{"formula": "Fe3As2", "sg": "No. 164", "xc": "SevenNet-0 (machine-learned potential)", "B0 [GPa]": 109}